Simulation summary

r2SCAN ΔSCF on r2SCAN+rVV10 geometries predicts that a surface O atom (bonded to 2 Hf, and to Hf of the adsorbate; accepting an H bond from O; 0.3 Å below the adsorbate-free surface's top heavy atom) beside intact adsorbed Hf(NMe2)4 on aminated m-HfO2(001) with 3.8 bridging NH2/nm² and 3.8 bridging OH/nm² (θ = 0.95 nm⁻²) (remark: its lab check passed, but had no case like this; the surface is metastable, as it has a lower form; at best metastable, as a reacted form is lower) has an O 1s core-level binding energy (CLBE, from the surface's pre-adsorption vacuum level, aligned to one measured peak) of 534.77 eV, a ΔBE(O 1s) vs. the substrate peak of 0.06 eV, a ΔBE_initial(O 1s) vs. substrate peak of 0.02 eV and a final-state component of the O 1s CLS (referenced to the substrate line) of 0.04 eV.
HSE06 ΔSCF on r2SCAN+rVV10 geometries gives a surface O atom (bonded to Si, and to Ru of the adsorbate; accepting an H bond from O; 0.5 Å below the adsorbate-free surface's top heavy atom) beside the adsorbed product of the step O-Ru(C5H5)* + O3 → O-Ru(C5H5O3)* (earlier: RuCp2 binds at O-H and loses Cp as CpH) on (101) surface of α-cristobalite SiO2 with a single-silanol density of 4.9 nm⁻² (θ = 0.61 nm⁻²) (remark: its lab check passed, but had no case like this; the product may have lower forms) an O 1s core-level binding energy (CLBE, from the surface's pre-adsorption vacuum level, aligned to one measured peak) of 536.08 eV and a ΔBE(O 1s) vs. the substrate peak of -1.87 eV.